DFT results

r2SCAN+rVV10 predicts that the (130) surface of KNbSe2 (#8) (remark: may be polar) has a surface energy of 0.63 J/m2.
r2SCAN gives the (111) surface of SrRhGe3 (#65) a surface energy of 0.87 J/m2.
r2SCAN+rVV10 gives the (110) surface of FeNiGa6 (#31) a surface energy of 1.20 J/m2.
r2SCAN+D4 gives the (023) surface of GaTe (Cmc21) (remark: perhaps lowered by a distortion) a surface energy of 0.32 J/m2.
r2SCAN gives the (11-21) surface of HfTaSi (#189) a surface energy of 2.25 J/m2.
r2SCAN+rVV10 predicts that the (010) surface of TiV5C3 (#12) has a surface energy of 3.24 J/m2.
r2SCAN predicts that the (100) surface of MgZnTe2 (#115) has a surface energy of 0.34 J/m2.
PBEsol gives the (011) surface of Ti2GaAl4Ge (#65) a surface energy of 1.52 J/m2.
r2SCAN+rVV10 predicts that the (201) surface of CuInTe2 (#92) (remark: perhaps lowered by a distortion) has a surface energy of 0.39 J/m2.
r2SCAN+rVV10 predicts that the (11-20) surface of TlInTeO6 (#150) has a surface energy of 1.30 J/m2.
r2SCAN predicts that the (10-13) surface of HfW4C5 (#194) has a surface energy of 3.38 J/m2.
r2SCAN gives the (100) surface of VTcSi4 (#65) a surface energy of 2.02 J/m2.
r2SCAN+U+rVV10 predicts that the (01-1) surface of Fe2Cr3O12 (#2) has a surface energy of 0.38 J/m2.
r2SCAN gives the (10-11) surface of Ta9Au2 (R-3m) a surface energy of 2.52 J/m2.
r2SCAN gives the (201) surface of TiGe3O8 (#12) a surface energy of 1.10 J/m2.
r2SCAN+rVV10 predicts that the (110) surface of Al2TeO6 (P42/mnm) has a surface energy of 1.82 J/m2.